Calculations on RhCoLa6 (R-3, #148) with DFT (r2SCAN) yield an absorption of a small sphere in water (400 to 700 nm) of 18 μm²/μm³ and an absorption of a small sphere in water (700 to 1350 nm) of 4.7 μm²/μm³.
With DFT (r2SCAN), we obtain for Au6Ca2Ge (P-3m1, #164) an absorption of a small sphere in water (400 to 700 nm) of 23 μm²/μm³ and an absorption of a small sphere in water (700 to 1350 nm) of 4.0 μm²/μm³.
Calculations on Pt3Si (C2/m, #12) with DFT (r2SCAN) yield an absorption of a small sphere in water (400 to 700 nm) of 13 μm²/μm³ and an absorption of a small sphere in water (700 to 1350 nm) of 4.0 μm²/μm³.
With DFT (r2SCAN), we obtain for CuTh2 (I4/mcm, #140) an absorption of a small sphere in water (400 to 700 nm) of 9.5 μm²/μm³ and an absorption of a small sphere in water (700 to 1350 nm) of 2.3 μm²/μm³.
With DFT (r2SCAN), we obtain for CaGa2Al4 (P42/mnm) an absorption of a small sphere in water (400 to 700 nm) of 7.6 μm²/μm³ and an absorption of a small sphere in water (700 to 1350 nm) of 2.3 μm²/μm³.
With DFT (r2SCAN), we obtain for Cu3PtPd (C2/m, #12) an absorption of a small sphere in water (400 to 700 nm) of 18 μm²/μm³ and an absorption of a small sphere in water (700 to 1350 nm) of 3.8 μm²/μm³.
Calculations on Co2TaY (P4/mmm, #123) with DFT (r2SCAN) yield an absorption of a small sphere in water (400 to 700 nm) of 11 μm²/μm³ and an absorption of a small sphere in water (700 to 1350 nm) of 5.0 μm²/μm³.
Calculations on Co6HoGe6 (P6/mmm, #191) with DFT (r2SCAN) yield an absorption of a small sphere in water (400 to 700 nm) of 12 μm²/μm³ and an absorption of a small sphere in water (700 to 1350 nm) of 4.7 μm²/μm³.
With DFT (r2SCAN), we obtain for Pd4Ni3Ta2 (C2/m, #12) an absorption of a small sphere in water (400 to 700 nm) of 9.0 μm²/μm³ and an absorption of a small sphere in water (700 to 1350 nm) of 3.9 μm²/μm³.
Calculations on ordered HgSe0.5S0.5 (P3m1, #156) with r2SCAN+rVV10 yield an absorption of a small sphere in water (400 to 700 nm) of 7.3 μm²/μm³ and an absorption of a small sphere in water (700 to 1350 nm) of 2.8 μm²/μm³.
Calculations on GaIr2 (C2/m, #12) with DFT (r2SCAN) yield an absorption of a small sphere in water (400 to 700 nm) of 12 μm²/μm³ and an absorption of a small sphere in water (700 to 1350 nm) of 4.1 μm²/μm³.
With DFT (r2SCAN), we obtain for InPt2Dy (P6_3/mmc, #194) an absorption of a small sphere in water (400 to 700 nm) of 22 μm²/μm³ and an absorption of a small sphere in water (700 to 1350 nm) of 5.7 μm²/μm³.
With DFT (r2SCAN), we obtain for In2Ag (Cmmm, #65) an absorption of a small sphere in water (400 to 700 nm) of 7.5 μm²/μm³ and an absorption of a small sphere in water (700 to 1350 nm) of 1.9 μm²/μm³.
Calculations on Al3Pd2RhHf3 (P-62m, #189) with DFT (r2SCAN) yield an absorption of a small sphere in water (400 to 700 nm) of 13 μm²/μm³ and an absorption of a small sphere in water (700 to 1350 nm) of 4.5 μm²/μm³.
With DFT (r2SCAN), we obtain for AlMg2La8 (C2/m, #12) an absorption of a small sphere in water (400 to 700 nm) of 16 μm²/μm³ and an absorption of a small sphere in water (700 to 1350 nm) of 4.0 μm²/μm³.
With DFT (r2SCAN), we obtain for Ra2EuTeO6 (Fm-3m) an absorption of a small sphere in water (400 to 700 nm) of 3.0 μm²/μm³ and an absorption of a small sphere in water (700 to 1350 nm) of 3.9 μm²/μm³.
With DFT (r2SCAN), we obtain for NiIr2Zn8 (Immm) an absorption of a small sphere in water (400 to 700 nm) of 17 μm²/μm³ and an absorption of a small sphere in water (700 to 1350 nm) of 4.9 μm²/μm³.
With DFT (r2SCAN), we obtain for GaTa5Ge2 (I4/mcm, #140) an absorption of a small sphere in water (400 to 700 nm) of 12 μm²/μm³ and an absorption of a small sphere in water (700 to 1350 nm) of 4.8 μm²/μm³.
Calculations on Ni6GeSb (P4/mmm, #123) with DFT (r2SCAN) yield an absorption of a small sphere in water (400 to 700 nm) of 19 μm²/μm³ and an absorption of a small sphere in water (700 to 1350 nm) of 2.6 μm²/μm³.
With r2SCAN+rVV10, we obtain for Nb3Ga2S6 (R32, #155) an absorption of a small sphere in water (400 to 700 nm) of 7.5 μm²/μm³ and an absorption of a small sphere in water (700 to 1350 nm) of 0.95 μm²/μm³.
With DFT (r2SCAN), we obtain for Zn6Sc2Ca (P6/mmm, #191) an absorption of a small sphere in water (400 to 700 nm) of 27 μm²/μm³ and an absorption of a small sphere in water (700 to 1350 nm) of 5.4 μm²/μm³.
With DFT (r2SCAN), we obtain for Nb4SnC2S (P-6m2) an absorption of a small sphere in water (400 to 700 nm) of 18 μm²/μm³ and an absorption of a small sphere in water (700 to 1350 nm) of 4.0 μm²/μm³.
Calculations on Ga5Zn2Mg4 (P2/m, #10) with DFT (r2SCAN) yield an absorption of a small sphere in water (400 to 700 nm) of 7.8 μm²/μm³ and an absorption of a small sphere in water (700 to 1350 nm) of 1.2 μm²/μm³.
With DFT (r2SCAN), we obtain for BaAg3Sn (I4mm) an absorption of a small sphere in water (400 to 700 nm) of 23 μm²/μm³ and an absorption of a small sphere in water (700 to 1350 nm) of 5.8 μm²/μm³.